Computed values

We ran r2SCAN meta-GGA on Au at an interstitial site (Auᵢ) in Ta₆S (P-1) (remark: with one S atom pushed out of its site) and found that its relaxation volume of one Au interstitial is 21.0 Å³.